ZrNi4P2 (space group P42/mnm) / DFT-r2SCAN / plasma frequency ωp 3.4 eV / rms electron speed at EF 0.24 ×10⁶ m/s / density of states at the Fermi level for both spins 0.88 per eV per atom / dimensionless electron–phonon coupling (EPC) strength λ 0.42 / transport e-ph coupling strength (λtr) 0.45 / phonon energy at which the cumulative transport electron-phonon coupling reaches half its total 21 meV
GeNi4Si3 (space group P21/m, no. 11) / DFT-PBEsol / plasma frequency ωp 5.2 eV / rms electron speed at EF 0.69 ×10⁶ m/s / density of states at the Fermi level for both spins 0.26 per eV per atom / dimensionless electron–phonon coupling (EPC) strength λ 0.21 / transport e-ph coupling strength (λtr) 0.25 / phonon energy at which the cumulative transport electron-phonon coupling reaches half its total 21 meV